First-principles data

[DFT (r2SCAN)] Ga4 Ir1 Ru1 Y2 (Amm2): DOS at E_F = 0.70 per eV per atom
[DFT (r2SCAN)] SrIrZn2Ga (P4/mmm): DOS at E_F = 0.36 per eV per atom
[DFT (r2SCAN)] Ti3WCo2 (P4/mmm): DOS at E_F = 0.71 per eV per atom
[DFT (r2SCAN)] Co3 Pt4 V2 (C2/m): DOS at E_F = 0.78 per eV per atom
[r2SCAN+U] Ce3 Na1 O8 Rb4 (R-3m): DOS at E_F = 0.73 per eV per atom
[DFT (r2SCAN)] BaCaCuGe2Si (Fmmm): DOS at E_F = 0.16 per eV per atom
[DFT (r2SCAN)] CrB-type ThRh: DOS at E_F = 0.58 per eV per atom
[DFT (r2SCAN)] C1 Ti2 Tl1 (P63/mmc): DOS at E_F = 0.28 per eV per atom